First-principles data

hafnium(IV) silicate (HfSiO₄) (F4̄3m), neutral Hf vacancy (VHf), 24-atom supercell by DFT-LDA => total spin magnetic moment of the cell 4 μB, highest spin moment of any atom 0.643 μB
Co3 Ir1 Pd1 (P2/m) by SevenNet-0 (machine-learned potential) => bulk elastic modulus 195 GPa
6H-carborundum, As substitutional on C (AsC) (site 1 of 3), 1/24 substitution by GGA-PBEsol => lattice constant a 3.114 angstrom, lattice constant c 15.29 angstrom, average bond length at the dopant site (4 nearest neighbors) 2.218 angstrom, volume change per atom 3.053 %
Ir1 Pt1 W2 (Pmm2) by GGA-PBE => density of states N(E) averaged over approximately EF ± 0.4 eV 0.561 states/eV per atom
ordered LiTa₀.₅Nb₀.₅O₃ (R3), Hg substitutional on Li (HgLi) (site 2 of 2), 1/8 substitution by MACE-MPA-0 (machine-learned potential) => substitutional energy 4.7 eV
As4 Ga7 Sb3 (R3) by GGA-PBEsol (remark: doubtful: it includes the strain energy of another functional's geometry) => formation enthalpy -0.2 eV/atom
Ba2 Cu3 O8 Y1 (P4/mmm) by r²SCAN => density of states N(E) averaged over approximately EF ± 0.4 eV 0.450 states/eV per atom
Co (Fm-3m), (001) surface, 6.9 Å film by GGA-PBEsol => magnetization M 1.7 μB/atom
TiSiC2 (Cm), P substituting for C (site 3 of 10), 1 in 20 by PET-OMat-S (machine-learned potential) => substitutional energy 0.7 eV
scandium orthoaluminate (ScAlO₃) (R3c) by MACE-MPA-0 (machine-learned potential) => elastic stiffness constant C44 101.5 GPa, maximum zone-centre phonon frequency ω_max of the modelled cell 693.8 1/cm, ν (Hill average) 0.260, polycrystalline longitudinal sound velocity 8.927 km/s, transverse sound velocity vt of the polycrystalline aggregate 5.085 km/s, θD^el 780.6 K; vs measured: ScAlO3 (perovskite, Pnma): longitudinal speed of sound 10.08 km/s (isotropic aggregate), transverse speed of sound 5.72 km/s (isotropic aggregate)
(112̄0)-oriented hexagonal tungsten mononitride surface (P6̄m2), 5.7 Å thick by PET-OMat-S (machine-learned potential) => surface formation energy 1.7 J/m²
ordered Sb₂S₁.₅Te₁.₅ (P1), Pb substitutional on Sb (PbSb) (site 2 of 4), 1/12 substitution by GGA-PBEsol => calculated ε(lowest unoccupied) − ε(highest occupied) 0.000 eV
In1 Na1 S2 (R3̄m) by GGA-PBE (remark: doubtful) => electron band mass 0.41 mₑ
Ge1 Sb1 Te4 Y1, P substitutional on Te (PTe) (next to 3 Ge and 3 Sb) in a sheet, 1/16 substitution by DFT-LDA (remark: doubtful) => electron work function 6.2 eV
(010)-oriented ordered Sc₀.₆In₀.₂Al₀.₂N surface (Imm2), 4.5 Å thick by vdW-DF => EA 2.6 eV
Ru2Al3, (001) film, about 7 Å thick by PW91 (remark: doubtful) => density of states N(E) averaged over approximately EF ± 0.2 eV 0.212 states/eV per atom
KBBF (KBe₂BO₃F₂), Si substitutional on B (SiB), 1/4 substitution by GGA-PBE => lattice constant a 4.505 angstrom, lattice constant c 19.68 angstrom, average bond length at the dopant site (3 nearest neighbors) 1.642 angstrom, volume change per atom 3.054 %
(010)-oriented Co1 Fe1 surface (Cmmm), 12.0 Å thick by GGA-PBEsol => electron work function 5.0 eV
Cr1 Mo1 N4 W2 (Cm) by GGA-PBEsol => density of states N(E) averaged over approximately EF ± 0.4 eV 0.574 states/eV per atom, spin polarisation in the vicinity of the Fermi level 15.21 %, highest spin moment of any atom 1.039 μB
PdNiGeSi (Pmn21) by GGA-PBEsol => density of states N(E) averaged over approximately EF ± 0.4 eV 0.298 states/eV per atom
Cd2PI (P3m1) by revTPSS => calculated lowest direct bandgap 0.263 eV
ordered Sn₀.₅Si₀.₅O₂ (C222₁), Bi substitutional on Sn (BiSn), 1/4 substitution by HSE => calculated width of the largest electronic gap close to EF 2.076 eV, calculated ε(lowest unoccupied) − ε(highest occupied) 1.766 eV, total spin magnetic moment of the cell 1 μB, highest spin moment of any atom 0.285 μB
Ag2S (Cmcm), (010) surface, 6.9 Å film by HSE06@PBE => EA 3.8 eV; vs measured: Ag2S (P21/c): electron affinity 3.66 eV
(110)-oriented Al1 Cu1 Ti2 surface (Pmmm), 9.2 Å thick by rev-vdW-DF2 => surface formation energy 1.9 J/m²